First-principles data

- AuCo₂Sn (P6̄m2, no. 187), ferromagnetic: GGA-PBE net magnetization 0.59 μ_B/atom
- FePb₂TaSe₆ (Fm3̄m, no. 225): GGA-PBE net magnetization 0.41 μ_B/atom